Computed values

Formula; Space group; Theory; Net magnetic moment [μB/atom]
BaSrFe₄P₃Br₃; Amm2; r²SCAN; 1.0